Relaxed structures from a DFT study of Ga on Si's site near the interface of amorphous SiO2 on amorphous InGaZnO4

They can include metastable forms and reference structures, such as a clean host or a free molecule. Learned potentials proposed many of the starting structures, and made any amorphous part.

A periodic cell (Ga21In20O150Si34Zn20, charge -1), relaxed in r2SCAN:
245
Lattice="11 0 0 0 11 0 0 0 26.3236" pbc="T T T"
O 6.883 4.558 0.005
Si 9.339 10.118 0.131
O 4.734 10.305 0.128
O 7.65 9.984 0.213
O 6.745 1.907 0.498
O 1.576 7.48 0.521
O 9.786 0.565 0.572
O 4.661 3.756 0.616
Zn 0.475 5.794 0.576
Ga 6.289 0.161 0.744
Zn 8.846 2.16 0.652
O 2.162 2.515 0.719
O 2.072 10.424 0.809
In 5.41 5.813 0.927
O 9.572 6.005 1.046
O 10.031 9.021 1.141
O 6.64 7.494 1.169
In 8.642 7.585 1.88
Ga 0.946 8.746 1.878
Zn 3.016 3.885 1.965
In 1.883 1.02 2.185
O 9.047 3.263 2.221
O 1.082 4.744 2.198
O 6.066 10.791 2.513
O 4.314 5.433 2.686
Zn 4.622 9.393 2.673
O 2.739 8.479 2.825
Ga 10.7 3.641 2.874
O 0.001 7.507 3.087
O 0.739 10.264 3.14
O 6.006 2.857 3.19
O 0.46 2.041 3.34
O 3.51 10.953 3.314
O 3.147 2.557 3.442
Zn 7.862 2.501 3.496
O 8.183 8.561 3.662
Ga 5.558 4.529 3.788
Zn 3.683 7.017 3.752
O 7.022 5.643 3.919
Zn 0.827 5.93 3.887
Zn 7.415 10.296 3.872
In 5.039 1.212 4.01
Ga 2.257 9.858 4.145
O 8.563 0.838 4.244
O 5.154 8.246 4.262
O 10.383 4.556 4.513
In 10.649 0.624 4.658
In 9.979 8.192 4.778
O 2.435 6.154 4.936
Zn 6.848 7.424 4.865
Ga 2.559 2.225 5.164
O 6.179 10.905 5.293
O 1.755 0.574 5.397
In 8.414 4.956 5.375
O 4.776 4.596 5.455
O 7.305 3.167 5.588
O 2.649 9.022 5.7
O 8.603 6.977 5.846
O 10.562 9.857 5.77
O 4.257 1.897 5.915
Zn 5.05 9.327 5.973
O 0.2 7.014 6.099
O 10.119 1.875 6.313
O 1.876 3.573 6.279
Zn 10.876 3.671 6.335
Ga 3.167 4.995 6.285
In 7.93 1.245 6.363
Ga 1.902 7.537 6.508
Ga 5.647 3.521 6.736
O 6.225 7.953 6.951
O 9.452 4.787 7.289
In 1.998 10.497 7.252
O 3.023 6.401 7.444
Ga 10.007 6.637 7.498
O 8.165 10.52 7.503
O 6.139 1.841 7.608
Zn 10.037 9.837 7.646
O 4.245 10.152 7.565
Ga 4.51 0.973 7.659
O 6.598 4.926 7.66
O 4.013 3.916 7.899
Ga 7.521 8.838 7.906
O 2.746 1.275 8.209
O 1.569 8.627 8.169
Zn 10.366 1.671 8.345
O 9.221 8.129 8.286
O 8.496 2.233 8.45
Ga 2.397 3.052 8.436
Zn 5.664 6.612 8.363
O 0.32 0.005 8.466
Ga 7.963 4.038 8.602
O 0.559 3.265 8.741
O 0.363 6.165 8.771
Ga 6.828 1.47 9.4
In 2.28 6.976 9.396
O 4.352 7.632 9.479
O 6.843 9.076 9.62
O 5.036 0.713 9.672
Ga 10.771 4.688 9.656
In 4.763 9.611 9.743
Zn 4.844 4.112 9.839
O 6.627 3.3 9.919
O 8.938 4.92 9.923
Zn 0.913 9.654 9.981
O 3.126 3.052 10.236
O 6.261 6.088 10.424
O 3.462 5.571 10.569
O 2.831 10.116 10.708
O 7.667 0.692 10.84
In 3.118 1.127 10.924
In 8.349 9.632 10.935
O 10.3 10.331 10.855
O 1.371 8.008 11.085
Ga 7.91 5.842 11.221
O 0.518 4.981 11.322
Ga 4.763 6.733 11.313
O 9.753 2.525 11.41
Zn 2.35 4.279 11.519
O 8.941 7.303 11.667
Ga 10.554 0.901 11.825
In 7.726 2.642 11.819
O 1.254 1.607 11.931
O 4.756 8.512 12.014
O 5.696 2.489 12.318
In 0.131 6.914 12.357
Zn 10.55 3.848 12.61
O 7.594 4.633 12.579
In 2.687 8.938 12.712
O 7.57 9.486 12.865
O 3.582 1.076 12.999
O 4.552 5.716 13.053
O 9.9 0.062 13.408
O 2.433 4.17 13.444
O 2.177 6.865 13.384
Si 5.073 1.524 13.498
Ga 5.738 9.191 13.525
O 10.225 5.51 13.648
Zn 8.495 7.885 13.561
O 5.904 0.132 13.665
O 10.392 8.402 13.693
O 1.351 10.179 13.714
Zn 7.885 0.201 13.809
In 5.927 4.21 13.881
Si 3.106 5.619 13.892
In 1.893 2.026 13.953
O 8.19 2.11 14.01
O 10.835 2.682 14.123
Si 10.825 9.9 14.135
O 6.591 7.704 14.345
O 4.051 9.172 14.481
O 5.008 2.542 14.724
Si 9.448 2.558 14.968
Si 9.737 5.475 15.193
O 8.613 6.662 15.381
O 9.086 4.038 15.531
O 6.358 5.262 15.527
O 3.443 5.625 15.468
Si 6.955 6.715 15.597
O 10.399 10.047 15.707
O 2.08 1.998 15.924
Si 4.022 9.629 16.061
O 9.693 1.552 16.202
O 10.986 5.756 16.152
O 5.406 10.438 16.256
O 2.726 10.498 16.434
O 7.909 10.713 16.423
Si 9.505 0.01 16.65
O 4.359 3.691 17.042
Si 3.581 5.078 17.008
O 6.588 7.419 16.996
Si 2.47 0.983 17.087
O 4.117 8.391 17.081
Si 6.507 0.131 17.197
O 6.292 1.723 17.21
O 2.056 4.95 17.554
Si 0.566 5.55 17.641
O 3.807 1.351 17.923
Si 4.99 2.475 17.895
Si 5.21 7.48 17.864
O 4.458 6.065 17.955
O 1.262 0.923 18.161
O 9.91 10.799 18.188
O 0.591 7.026 18.306
O 10.575 4.604 18.508
O 6.468 10.551 18.712
Si 10.925 0.769 19.023
O 10.09 2.134 19.238
O 5.483 2.934 19.33
O 5.708 8.104 19.278
O 2.593 8.007 19.713
Si 10.347 3.626 19.782
Si 1.084 7.413 19.786
Si 5.831 9.623 19.875
O 3.046 4.437 20.244
O 4.293 9.97 20.266
O 0.132 8.556 20.424
O 0.299 0.16 20.463
Ga 4.747 3.947 20.605
O 0.657 3.554 20.708
O 9.097 4.128 20.712
O 1.028 6.121 20.74
O 5.493 5.579 20.91
Si 3.33 8.835 20.902
Si 1.74 4.693 21.078
Si 0.614 9.831 21.307
O 6.655 9.759 21.256
O 2.173 9.638 21.702
O 4.098 7.77 21.854
Si 5.082 6.493 22.129
O 4.795 3.054 22.192
Si 8.769 3.989 22.29
O 7.461 3.104 22.558
O 1.953 4.714 22.687
O 6.474 7.122 22.675
O 10.836 9.912 22.702
O 6.068 0.87 22.808
Si 6.728 10.408 22.764
O 8.971 8.072 22.898
Si 6.015 2.47 23.002
O 10.1 3.419 23.026
O 8.536 5.443 23.05
O 8.323 10.63 23.034
Si 7.915 6.93 23.304
O 4.403 5.627 23.369
Si 9.452 9.549 23.398
Si 2.966 5.056 23.873
O 6.085 9.506 23.927
O 5.796 2.801 24.596
Si 10.568 3.429 24.576
O 2.368 6.321 24.741
O 0.755 2.357 24.803
O 2.997 3.704 24.802
O 7.725 6.984 24.934
O 9.726 9.573 24.985
O 2.993 0.915 25.143
O 2.847 9.081 25.084
O 10.901 4.923 25.181
Si 2.264 2.378 25.417
O 9.159 3.145 25.375
In 6.218 8.453 25.63
In 8.732 5.244 25.672
Si 2.771 7.56 25.697
Si 3.15 10.469 25.91
Si 5.962 3.202 26.133
O 4.329 7.285 26.181

A periodic cell (Ga21In20O150Si34Zn20, net moment 1 μB), relaxed in r2SCAN:
245
Lattice="11 0 0 0 11 0 0 0 26.3236" pbc="T T T"
O 4.793 10.324 0.031
O 6.909 4.562 0.061
Si 9.344 10.1 0.105
O 7.652 9.992 0.183
O 9.807 0.564 0.452
O 6.766 1.912 0.521
O 1.556 7.506 0.53
Zn 8.878 2.157 0.633
O 4.668 3.764 0.616
Zn 0.465 5.801 0.577
O 2.175 2.534 0.728
Ga 6.307 0.167 0.751
O 2.153 10.464 0.821
In 5.418 5.826 0.945
O 9.562 6.046 0.99
O 6.656 7.501 1.161
O 10.019 9.048 1.172
In 8.647 7.589 1.902
Ga 0.922 8.731 1.916
Zn 3.014 3.901 1.981
In 1.911 1.029 2.197
O 9.064 3.252 2.205
O 1.073 4.756 2.2
O 6.053 10.773 2.507
O 4.312 5.433 2.693
Zn 4.616 9.385 2.723
O 2.719 8.473 2.848
Ga 10.707 3.634 2.878
O 10.961 7.493 3.097
O 0.74 10.266 3.136
O 6.005 2.855 3.19
O 0.468 2.035 3.341
O 3.515 10.948 3.349
O 3.149 2.558 3.45
Zn 7.864 2.501 3.474
O 8.166 8.556 3.682
Ga 5.557 4.527 3.796
Zn 3.668 7.008 3.764
O 7.022 5.64 3.921
Zn 0.807 5.926 3.908
Zn 7.411 10.296 3.875
In 5.042 1.216 4.024
O 8.558 0.841 4.234
Ga 2.244 9.863 4.164
O 5.142 8.231 4.282
O 10.375 4.542 4.519
In 10.642 0.626 4.66
In 9.959 8.19 4.8
O 2.42 6.146 4.944
Zn 6.838 7.413 4.884
Ga 2.555 2.222 5.172
O 6.178 10.903 5.297
O 1.746 0.573 5.407
In 8.408 4.945 5.381
O 4.77 4.596 5.46
O 7.292 3.163 5.595
O 2.642 9.021 5.715
O 10.56 9.859 5.771
O 4.252 1.897 5.927
O 8.594 6.964 5.863
Zn 5.042 9.325 5.985
O 0.191 7.011 6.106
O 10.104 1.871 6.319
O 1.87 3.567 6.289
Zn 10.87 3.664 6.348
Ga 3.16 4.992 6.292
In 7.918 1.242 6.362
Ga 1.893 7.534 6.517
Ga 5.641 3.518 6.741
O 6.222 7.953 6.958
O 9.444 4.78 7.299
In 1.996 10.495 7.262
O 3.018 6.401 7.449
Ga 9.997 6.633 7.506
O 8.162 10.521 7.505
O 6.134 1.839 7.619
Zn 10.033 9.838 7.647
O 4.243 10.154 7.575
Ga 4.505 0.975 7.67
O 6.588 4.919 7.674
O 4.005 3.914 7.903
Ga 7.518 8.84 7.91
O 2.743 1.271 8.227
O 1.56 8.626 8.179
Zn 10.355 1.667 8.35
O 9.217 8.131 8.291
Ga 2.389 3.051 8.438
Zn 5.658 6.612 8.362
O 0.315 0.005 8.473
O 8.489 2.232 8.467
Ga 7.96 4.037 8.608
O 0.551 3.26 8.745
O 0.357 6.162 8.775
Ga 6.824 1.469 9.41
In 2.275 6.972 9.399
O 4.347 7.633 9.483
O 6.84 9.084 9.623
O 5.034 0.714 9.689
Ga 10.767 4.684 9.659
In 4.758 9.612 9.746
Zn 4.836 4.117 9.831
O 6.618 3.298 9.938
O 8.934 4.917 9.933
Zn 0.903 9.646 9.978
O 3.121 3.053 10.239
O 6.263 6.094 10.424
O 3.462 5.571 10.573
O 2.825 10.112 10.713
O 7.659 0.7 10.866
In 3.101 1.124 10.914
In 8.347 9.626 10.935
O 10.293 10.33 10.856
O 1.366 8.008 11.088
Ga 7.911 5.859 11.216
O 0.518 4.984 11.325
Ga 4.762 6.74 11.306
O 9.763 2.529 11.411
Zn 2.349 4.279 11.52
O 8.939 7.319 11.669
Ga 10.552 0.899 11.823
In 7.741 2.663 11.815
O 1.251 1.603 11.936
O 4.757 8.514 12.016
O 5.708 2.52 12.363
In 0.127 6.917 12.357
Zn 10.561 3.85 12.612
O 7.603 4.651 12.58
In 2.683 8.935 12.703
O 7.562 9.492 12.867
O 3.584 1.09 12.997
O 4.551 5.722 13.057
O 9.903 0.066 13.413
O 2.433 4.167 13.447
O 2.174 6.864 13.388
Si 5.069 1.522 13.508
Ga 5.738 9.188 13.525
O 10.219 5.514 13.648
Zn 8.496 7.897 13.566
O 5.902 0.14 13.682
O 10.393 8.405 13.7
O 1.356 10.183 13.713
Zn 7.889 0.211 13.791
In 5.943 4.245 13.869
Si 3.102 5.619 13.889
In 1.883 2.021 13.952
O 8.19 2.122 14.009
O 10.836 2.69 14.13
Si 10.832 9.903 14.135
O 6.601 7.71 14.36
O 4.048 9.166 14.475
O 5.004 2.568 14.721
Si 9.447 2.566 14.969
Si 9.742 5.478 15.194
O 8.622 6.664 15.402
O 9.09 4.045 15.542
O 6.358 5.268 15.537
O 3.438 5.621 15.47
Si 6.965 6.72 15.609
O 10.42 10.055 15.712
O 2.082 1.983 15.929
O 0.008 5.753 16.14
Si 4.018 9.615 16.053
O 9.688 1.557 16.203
O 5.402 10.425 16.248
O 2.724 10.482 16.44
O 7.916 10.703 16.395
Si 9.508 0.012 16.638
O 4.374 3.689 17.046
Si 3.59 5.077 17.001
O 6.594 7.417 17.014
Si 2.465 0.963 17.09
O 4.116 8.38 17.076
Si 6.517 0.115 17.167
O 6.294 1.71 17.173
O 2.071 4.936 17.573
Si 0.588 5.565 17.625
O 3.806 1.345 17.921
Si 4.998 2.452 17.865
Si 5.208 7.48 17.865
O 4.46 6.061 17.958
O 1.273 0.894 18.185
O 9.894 10.811 18.185
O 0.643 7.048 18.275
O 10.583 4.652 18.516
O 6.488 10.547 18.686
Si 10.913 0.77 19.019
O 10.115 2.162 19.207
O 5.51 2.887 19.312
O 5.693 8.11 19.287
Si 1.128 7.461 19.745
O 2.63 8.069 19.695
Si 10.35 3.647 19.76
Si 5.853 9.637 19.86
O 3.043 4.355 20.253
O 4.329 10.022 20.277
O 0.155 8.575 20.389
O 0.232 0.182 20.484
Ga 4.753 3.8 20.62
O 0.672 3.59 20.696
O 9.113 4.123 20.715
O 1.114 6.166 20.71
O 5.154 5.596 20.81
Si 3.332 8.912 20.894
Si 1.73 4.729 21.099
O 6.699 9.787 21.225
Si 0.594 9.848 21.3
O 2.166 9.717 21.669
O 4.066 7.84 21.881
Si 4.989 6.529 22.113
O 4.849 3.019 22.227
Si 8.799 3.952 22.297
O 6.51 6.975 22.408
O 7.499 3.042 22.538
O 1.982 4.755 22.686
O 10.832 9.846 22.704
Si 6.753 10.361 22.761
O 6.08 0.819 22.91
O 8.937 8.024 22.868
O 10.142 3.406 23.017
Si 6.069 2.426 23.052
O 8.536 5.4 23.053
O 8.338 10.592 23.062
Si 7.868 6.885 23.24
O 4.4 5.661 23.376
Si 9.448 9.482 23.403
O 6.121 9.33 23.818
Si 2.962 5.092 23.909
O 5.851 2.833 24.617
Si 10.581 3.439 24.583
O 0.771 2.374 24.813
O 3.004 3.732 24.806
O 2.366 6.36 24.751
O 7.574 6.926 24.846
O 9.715 9.454 24.99
O 3.02 0.949 25.128
O 2.851 9.105 25.086
O 10.91 4.938 25.166
Si 2.278 2.397 25.43
O 9.158 3.165 25.356
In 8.714 5.267 25.636
In 6.195 8.476 25.647
Si 2.762 7.596 25.723
Si 3.185 10.501 25.894
Si 5.988 3.213 26.169
O 4.314 7.304 26.213

A periodic cell (Ga21In20O150Si34Zn20, charge +1), relaxed in r2SCAN:
245
Lattice="11 0 0 0 11 0 0 0 26.3236" pbc="T T T"
O 6.898 4.561 0.043
Si 9.344 10.114 0.121
O 4.769 10.308 0.079
O 7.651 9.991 0.194
O 9.795 0.567 0.538
O 6.756 1.913 0.511
O 1.569 7.49 0.527
Zn 8.864 2.165 0.637
O 4.664 3.763 0.622
Zn 0.469 5.799 0.574
Ga 6.301 0.167 0.749
O 2.167 2.522 0.73
O 2.114 10.432 0.824
In 5.414 5.824 0.935
O 9.565 6.026 1.02
O 6.639 7.508 1.181
O 10.026 9.036 1.159
In 8.639 7.591 1.886
Ga 0.939 8.746 1.885
Zn 3.023 3.89 1.969
In 1.9 1.022 2.192
O 9.071 3.252 2.218
O 1.084 4.75 2.201
O 6.062 10.789 2.515
O 4.319 5.437 2.695
Zn 4.625 9.391 2.694
O 2.739 8.475 2.839
Ga 10.717 3.636 2.881
O 10.994 7.506 3.093
O 0.743 10.266 3.147
O 6.019 2.862 3.2
O 3.516 10.951 3.342
O 0.486 2.046 3.368
Zn 7.871 2.502 3.482
O 3.164 2.56 3.451
O 8.178 8.562 3.677
Ga 5.563 4.535 3.794
Zn 3.686 7.012 3.756
O 7.028 5.647 3.93
Zn 0.833 5.931 3.878
Zn 7.421 10.3 3.865
In 5.04 1.222 4.013
Ga 2.257 9.851 4.151
O 8.566 0.844 4.25
O 5.154 8.248 4.283
O 10.39 4.548 4.525
In 10.654 0.622 4.66
In 9.976 8.19 4.783
O 2.429 6.159 4.947
Zn 6.851 7.423 4.877
Ga 2.558 2.225 5.165
O 6.195 10.914 5.298
O 1.749 0.579 5.421
In 8.421 4.952 5.375
O 4.779 4.599 5.461
O 7.307 3.168 5.609
O 2.643 9.026 5.716
O 10.543 9.864 5.776
O 4.256 1.894 5.93
O 8.607 6.972 5.864
Zn 5.054 9.331 5.978
O 0.194 7.026 6.113
O 10.11 1.87 6.335
O 1.88 3.567 6.298
Zn 10.879 3.675 6.34
Ga 3.17 4.995 6.291
In 7.909 1.234 6.36
Ga 1.904 7.526 6.495
Ga 5.652 3.523 6.739
O 6.231 7.96 6.957
O 9.448 4.784 7.303
In 2.014 10.498 7.258
O 3.025 6.408 7.447
Ga 9.995 6.644 7.502
O 8.156 10.541 7.546
O 6.144 1.845 7.627
Zn 10.028 9.844 7.642
O 4.259 10.157 7.568
Ga 4.516 0.979 7.665
O 6.586 4.921 7.689
O 4.014 3.919 7.902
Ga 7.519 8.846 7.92
O 1.564 8.645 8.191
O 2.755 1.266 8.251
Zn 10.36 1.678 8.344
O 9.221 8.142 8.302
Ga 2.398 3.056 8.432
Zn 5.651 6.615 8.351
O 0.314 0.013 8.479
O 8.503 2.237 8.482
Ga 7.967 4.044 8.607
O 0.559 3.261 8.75
O 0.357 6.172 8.775
Ga 6.84 1.459 9.413
In 2.276 6.972 9.391
O 4.349 7.632 9.481
O 6.843 9.069 9.636
O 5.055 0.703 9.695
Ga 10.767 4.691 9.651
In 4.764 9.608 9.748
Zn 4.853 4.129 9.822
O 6.632 3.285 9.949
O 8.934 4.923 9.939
Zn 0.904 9.632 9.954
O 3.139 3.06 10.237
O 6.244 6.071 10.428
O 3.445 5.582 10.571
O 2.82 10.109 10.7
O 10.304 10.324 10.833
O 7.683 0.69 10.88
In 3.105 1.123 10.883
In 8.364 9.579 10.941
O 1.353 8.019 11.081
Ga 7.9 5.863 11.213
O 0.512 4.985 11.323
Ga 4.751 6.74 11.306
O 9.772 2.529 11.403
Zn 2.348 4.279 11.51
O 8.919 7.333 11.668
Ga 10.559 0.895 11.807
In 7.753 2.678 11.817
O 1.255 1.602 11.913
O 4.751 8.516 12.017
O 5.724 2.511 12.373
In 0.133 6.914 12.361
Zn 10.571 3.85 12.613
O 7.604 4.659 12.584
In 2.679 8.948 12.701
O 7.558 9.487 12.878
O 3.588 1.073 12.971
O 4.541 5.718 13.05
O 9.888 0.054 13.379
O 2.418 4.168 13.438
O 2.17 6.869 13.377
Si 5.062 1.509 13.502
Ga 5.722 9.181 13.535
O 10.223 5.51 13.644
Zn 8.49 7.89 13.585
O 5.901 0.133 13.692
O 10.386 8.406 13.687
O 1.343 10.196 13.703
Zn 7.885 0.212 13.778
In 1.887 2.013 13.927
In 5.933 4.25 13.858
Si 3.092 5.617 13.885
O 8.187 2.115 14.002
O 10.832 2.674 14.117
Si 10.82 9.905 14.126
O 6.591 7.696 14.349
O 4.036 9.169 14.479
O 4.974 2.574 14.701
Si 9.443 2.56 14.966
Si 9.742 5.475 15.192
O 8.615 6.661 15.381
O 9.085 4.041 15.526
O 6.357 5.256 15.531
O 3.436 5.618 15.462
Si 6.957 6.71 15.607
O 10.396 10.058 15.694
O 2.119 1.98 15.899
O 10.997 5.75 16.144
Si 4.006 9.61 16.063
O 9.684 1.554 16.197
O 5.389 10.424 16.253
O 2.711 10.476 16.449
O 7.902 10.706 16.396
Si 9.495 0.01 16.64
O 4.385 3.693 17.031
Si 3.579 5.075 16.998
O 6.585 7.407 17.006
Si 2.455 0.964 17.083
O 4.109 8.369 17.075
Si 6.505 0.112 17.175
O 6.276 1.709 17.173
O 2.06 4.919 17.553
Si 0.577 5.55 17.633
O 3.789 1.355 17.919
Si 4.987 2.455 17.871
Si 5.202 7.472 17.87
O 4.451 6.053 17.957
O 1.239 0.936 18.143
O 9.891 10.803 18.18
O 0.633 7.03 18.285
O 10.575 4.624 18.51
O 6.474 10.55 18.694
Si 10.902 0.773 19.015
O 10.082 2.148 19.223
O 5.485 2.904 19.317
O 5.698 8.106 19.281
O 2.619 8.037 19.703
Si 10.334 3.637 19.77
Si 1.113 7.436 19.762
Si 5.841 9.629 19.864
O 3.029 4.36 20.243
O 4.313 9.998 20.271
O 0.147 8.563 20.4
O 0.274 0.17 20.456
Ga 4.741 3.872 20.612
O 0.651 3.568 20.704
O 9.098 4.132 20.717
O 1.082 6.139 20.72
O 5.311 5.594 20.848
Si 3.329 8.879 20.899
Si 1.727 4.703 21.091
O 6.684 9.781 21.232
Si 0.603 9.84 21.296
O 2.168 9.684 21.682
O 4.076 7.81 21.873
Si 5.024 6.515 22.12
O 4.836 3.018 22.201
Si 8.787 3.971 22.299
O 6.497 7.05 22.521
O 7.487 3.064 22.551
O 1.972 4.726 22.684
O 10.829 9.887 22.692
Si 6.745 10.378 22.757
O 6.065 0.834 22.884
O 8.957 8.05 22.896
Si 6.055 2.44 23.039
O 10.127 3.417 23.022
O 8.529 5.419 23.062
O 8.328 10.611 23.056
Si 7.892 6.911 23.277
O 4.401 5.63 23.364
Si 9.455 9.521 23.404
Si 2.961 5.068 23.895
O 6.102 9.387 23.851
O 5.821 2.828 24.609
Si 10.575 3.434 24.582
O 2.368 6.338 24.743
O 0.761 2.363 24.816
O 3 3.713 24.807
O 7.63 6.957 24.892
O 9.733 9.529 24.989
O 3.006 0.929 25.146
O 2.849 9.091 25.085
O 10.904 4.93 25.177
Si 2.269 2.384 25.429
O 9.155 3.156 25.361
In 6.198 8.47 25.649
In 8.722 5.259 25.651
Si 2.766 7.576 25.708
Si 3.167 10.48 25.904
Si 5.975 3.212 26.157
O 4.322 7.293 26.193

A periodic cell (Ga21In20O150Si34Zn20, charge +1), relaxed in r2SCAN:
245
Lattice="11 0 0 0 11 0 0 0 26.3236" pbc="T T T"
O 6.934 4.54 0.058
Si 9.366 10.089 0.114
O 4.756 10.282 0.142
O 7.674 9.977 0.209
O 6.757 1.89 0.409
O 9.827 0.551 0.476
O 1.616 7.456 0.511
Zn 8.876 2.136 0.588
O 4.676 3.763 0.584
Zn 0.522 5.776 0.58
Ga 6.31 0.156 0.732
O 2.187 2.508 0.712
O 2.087 10.411 0.802
In 5.464 5.801 0.971
O 9.627 5.986 1.052
O 6.728 7.455 1.184
O 10.064 9.027 1.155
In 8.726 7.562 1.926
Ga 0.964 8.743 1.872
Zn 3.039 3.883 1.962
In 1.894 1.011 2.175
O 9.09 3.221 2.169
O 1.115 4.734 2.203
O 6.085 10.822 2.504
Zn 4.629 9.415 2.644
O 4.328 5.422 2.693
O 2.73 8.478 2.818
Ga 10.725 3.625 2.853
O 10.988 7.501 3.084
O 0.746 10.267 3.143
O 6.042 2.867 3.176
O 3.52 10.958 3.302
O 0.501 2.043 3.36
Zn 7.89 2.47 3.437
O 3.188 2.559 3.44
Zn 3.696 7.023 3.731
O 8.208 8.572 3.679
Ga 5.577 4.526 3.797
O 7.037 5.649 3.901
Zn 0.827 5.926 3.889
Zn 7.423 10.303 3.857
In 5.042 1.236 3.994
Ga 2.269 9.863 4.135
O 8.58 0.84 4.24
O 5.164 8.264 4.21
O 10.383 4.54 4.487
In 10.662 0.621 4.665
Zn 6.863 7.438 4.828
In 10.003 8.203 4.797
O 2.443 6.17 4.934
Ga 2.558 2.235 5.149
In 8.428 4.939 5.336
O 6.183 10.935 5.277
O 1.774 0.581 5.405
O 4.793 4.617 5.46
O 7.291 3.172 5.62
O 2.694 9.038 5.687
O 8.632 6.956 5.842
O 10.599 9.86 5.794
O 4.263 1.924 5.929
Zn 5.043 9.37 5.922
O 0.239 7.006 6.092
O 1.857 3.587 6.24
O 10.107 1.86 6.326
Zn 10.866 3.654 6.315
Ga 3.158 4.977 6.26
In 7.913 1.228 6.358
Ga 1.953 7.54 6.473
Ga 5.635 3.494 6.725
O 6.212 7.967 6.862
In 1.998 10.499 7.246
O 9.431 4.762 7.269
O 3.203 6.454 7.391
Ga 10.004 6.617 7.459
O 8.136 10.488 7.5
O 6.133 1.837 7.638
O 4.254 10.161 7.561
Ga 4.505 0.98 7.663
Zn 10.012 9.833 7.655
O 6.488 4.89 7.758
O 3.966 3.937 7.895
Ga 7.506 8.783 7.896
Zn 5.299 6.616 7.991
O 1.599 8.607 8.135
O 2.752 1.274 8.261
Zn 10.366 1.662 8.341
O 9.219 8.1 8.275
O 8.482 2.216 8.478
Ga 2.408 3.059 8.49
O 0.324 10.986 8.469
Ga 7.939 4.024 8.598
O 0.406 6.124 8.705
O 0.567 3.241 8.76
Ga 6.842 1.444 9.417
In 2.261 6.993 9.37
O 4.374 7.63 9.453
Ga 10.777 4.684 9.629
O 6.84 9.039 9.613
O 5.043 0.704 9.703
In 4.773 9.615 9.723
Zn 4.906 4.218 9.797
O 8.941 4.954 9.861
O 6.623 3.238 10.026
Zn 0.906 9.67 9.977
O 3.183 3.086 10.272
O 3.386 5.627 10.568
O 6.192 5.912 10.608
O 2.833 10.109 10.704
O 10.257 10.318 10.819
O 7.601 0.656 10.923
In 3.114 1.127 10.866
In 8.334 9.574 10.934
O 1.357 8.021 11.071
Ga 7.937 5.865 11.153
Ga 4.725 6.786 11.241
O 0.483 4.977 11.318
O 9.707 2.51 11.381
Zn 2.333 4.296 11.525
O 8.93 7.335 11.642
Ga 10.516 0.892 11.764
O 1.232 1.563 11.85
In 7.691 2.594 11.864
O 4.751 8.534 11.994
In 0.139 6.917 12.344
O 7.813 4.631 12.544
Zn 10.406 3.89 12.572
In 2.68 8.938 12.684
O 5.732 2.683 12.809
O 7.56 9.451 12.893
O 3.587 1.183 12.969
O 4.497 5.808 13.042
O 9.913 0.062 13.382
O 2.139 6.883 13.41
O 2.454 4.169 13.464
Ga 5.749 9.14 13.511
In 6.057 4.565 13.65
Zn 8.52 7.863 13.571
O 5.895 0.123 13.655
Zn 7.904 0.182 13.746
Si 5.018 1.473 13.659
O 10.236 5.539 13.656
O 10.401 8.409 13.678
O 1.365 10.195 13.693
In 1.782 1.985 13.857
Si 3.071 5.64 13.905
O 8.168 2.076 14.048
O 10.78 2.699 14.062
Si 10.839 9.907 14.115
O 6.598 7.615 14.332
O 4.09 9.136 14.481
Si 9.441 2.544 14.972
O 4.74 2.111 15.116
Si 9.77 5.466 15.201
O 8.637 6.643 15.418
O 9.112 4.032 15.543
O 6.395 5.198 15.5
O 3.47 5.654 15.474
Si 6.987 6.672 15.614
O 10.419 10.049 15.691
O 1.823 1.823 15.835
O 0.034 5.758 16.137
Si 4.033 9.569 16.06
O 9.684 1.534 16.206
O 5.402 10.417 16.297
O 2.677 10.365 16.389
O 7.932 10.652 16.483
Si 4.842 2.254 16.736
Si 9.527 10.988 16.656
Si 2.347 0.853 16.978
O 4.516 3.775 17.038
Si 3.609 5.099 17.008
O 6.602 7.353 17.013
O 4.147 8.356 17.102
Si 6.537 0.077 17.231
O 6.311 1.695 17.183
O 2.084 4.896 17.518
O 3.777 1.369 17.556
Si 0.599 5.519 17.621
Si 5.236 7.456 17.892
O 4.461 6.056 18
O 1.329 0.812 18.22
O 9.95 10.767 18.192
O 0.61 6.965 18.343
O 10.583 4.577 18.46
O 6.468 10.573 18.762
Si 10.953 0.728 19.041
O 10.136 2.112 19.183
O 5.756 8.091 19.293
O 3.319 3.626 19.679
Si 10.353 3.6 19.724
Si 1.012 7.445 19.815
O 2.559 7.927 19.77
Si 5.827 9.61 19.899
O 2.862 4.971 20.182
O 4.27 9.927 20.23
O 0.107 8.667 20.341
O 0.293 0.223 20.529
O 0.679 3.591 20.653
Ga 4.73 3.965 20.741
O 9.114 4.072 20.675
O 5.494 5.551 20.827
O 0.803 6.25 20.907
Si 3.316 8.806 20.904
Si 1.531 4.836 21.157
O 6.618 9.777 21.289
Si 0.616 9.863 21.321
O 2.175 9.628 21.699
O 4.123 7.745 21.838
O 4.971 2.807 22.027
Si 5.105 6.476 22.085
Si 8.838 3.938 22.269
O 7.569 2.986 22.525
O 6.519 7.043 22.586
O 1.951 4.686 22.69
O 10.865 9.86 22.727
Si 6.757 10.326 22.828
O 9.008 7.996 22.87
O 6.128 0.791 23.041
Si 6.143 2.391 23.037
O 10.195 3.423 22.988
O 8.547 5.379 22.998
O 8.355 10.544 23.041
O 4.412 5.507 23.236
Si 7.941 6.864 23.274
Si 9.482 9.463 23.407
Si 2.986 5.032 23.876
O 6.122 9.348 23.92
O 5.83 2.945 24.535
Si 10.613 3.422 24.561
O 2.455 6.322 24.713
O 0.784 2.334 24.795
O 3.026 3.667 24.763
O 7.724 6.906 24.894
O 9.728 9.454 24.994
O 3.031 0.897 25.141
O 2.89 9.062 25.085
O 10.952 4.907 25.175
O 9.179 3.145 25.315
Si 2.289 2.35 25.415
In 8.77 5.228 25.698
Si 2.824 7.549 25.71
In 6.282 8.411 25.68
Si 3.178 10.451 25.914
Si 5.986 3.221 26.116
O 4.377 7.263 26.203
